At the SCAN level, W3Mo3B2P2 (space group Amm2) (+2% biaxial strain in the (001) plane, other dimensions held) shows a theoretical band gap of 0.00 eV.

According to SCAN, monoclinic zirconium(IV) oxide (space group C2/m) (at the lattice parameters of TiO2) (remark: doubtful: a control may not isolate what it is meant to, or may not be quite as described) has a theoretical band gap of 4.49 eV. In the lab, unstrained ZrO2 (phase not stated) shows a band gap of 5.8 eV.

At the GGA-PBE level, Hf4CNS2 (space group P312) shows a theoretical band gap of 0.00 eV.

At the LDA level, cubic LiK3O2 (space group Pn-3m) (12 GPa) shows a theoretical band gap of 2.08 eV.